Computed values

We ran LAK on r²SCAN geometries on ZnO (P63mc) with Ge on 2.78% of the Zn sites (1.2×10²¹ cm⁻³) (periodic array of neutral dopants, at the undoped r2SCAN lattice, site symmetry 3m, no spin-orbit coupling) (remark: the same calculation in HSE06 missed its lab check; another form is close in energy, and other methods may prefer it) and found that its m*e,opt is 0.568 m_e and its bare plasma frequency ωp is 2.39 eV.
We ran RPBE//rev-vdW-DF2 on adsorbed AlH(CH₃)₂ on the Al/Ni-terminated (110) surface of NiAl at a cyclopentadienyl precoverage of 3.7 nm⁻² (simulation cell of 1.64 nm² in the surface plane) (remark: the same calculation in rev-vdW-DF2 missed its lab check on clean surfaces; the layer rearranges into a higher form than its reference, and a lower one may exist) and found that its chemisorption or physisorption energy (negative if bound) is -0.27 eV.
We ran DFT (r2SCAN) on InGaZnO₄ (R3m) containing 3.1×10²¹ cm⁻³ of Sb_Zn defects (25% of Zn sites) (structure with Ga and Zn occupying different layers, periodically repeated neutral dopant, undoped r2SCAN lattice parameters, site symmetry 1, scalar-relativistic) (remark: not checked against measurements; the host is distorted throughout the cell; another form is close in energy, and other methods may prefer it; one dopant per cell can't show mixed charge states) and found that its ratio of free-electron concentration to dopant concentration is 1.
When the reaction Ru(C6H6)(chd)* → Ru(cyclo[CH2CHCHCHCHCH])(C6H6)* + H* on Al/Ru-terminated RuAl(110) (chd: 1,3-cyclohexadiene) is calculated with r²SCAN+rVV10//rev-vdW-DF2 (remark: the same calculation in rev-vdW-DF2 missed its lab check; the barrier may be too low, as DFT didn't follow the whole path; the slab's lower magnetic state isn't used), the activation energy (Ea) relative to the adsorbed reactant state is 0.54 eV and the transition-state energy relative to the gas-phase reactant is -0.73 eV.
We ran r²SCAN+rVV10 on the reaction PH3(g) → PH2* + H* (dissociative adsorption; PH2 goes to the Ga atom and H to the N atom) at two bonded surface atoms (bare Ga and bare N) on clean (112̄0) GaN (periodic cell with a 1.14 nm² cross section) (remark: not checked against measurements) and found that its initial-state adsorption energy ΔE_ads (negative if energetically favourable) is -1.03 eV and its energy change on forming the product from the separated reactants is -1.65 eV.
When the band of the C-C stretch of CH bonded to two C, Mo and Pt (mixed with the bend of CH bonded to two C and three Mo; the higher in wavenumber of 2 such; one mode per cell) at the reacting site after the step Pt(MeCp)Me3 → Pt(MeCp)Me2* + Me* on adsorbate-free Mo(110) (lateral cell size 1.1 nm²) is calculated with DFT (PBEsol) (remark: not checked against measurements; other bonds also changed, which the equation doesn't show; the product may have lower forms), the IR intensity per cell from the dynamic dipole normal to the surface is 0.2 km/mol.
When an O atom (bonded to 2 Ga at 1.82 Å and 1 Zn at 1.92 Å; 3.0 Å from the defect's centre; 2.5 Å into the amorphous InGaZnO4 from the interface) at an O vacancy with added S (charge 0; 2.6 Å into the amorphous InGaZnO4 from the interface) in a stack of amorphous Al2O3 on amorphous InGaZnO4 is calculated with PBEsol ΔSCF on HSE06 geometries (remark: atoms' shifts narrowly missed their lab check; one small model of the interface), the O 1s binding energy shift with respect to the same atom without the defect is -0.09 eV, the O 1s binding-energy shift excluding final-state screening, vs. the same atom with no defect is -0.07 eV and the final-state (screening) contribution to the O 1s binding energy shift relative to the same atom in the defect-free structure is -0.02 eV.
When gaseous IrCp(vtms)(CO)⁻ (doublet, anion of: carbonyl(cyclopentadienyl)(vinyltrimethylsilane)iridium) is calculated with ωB97X-D3(BJ) (remark: the ion is at best metastable), the E_ZPE is 6.685 eV.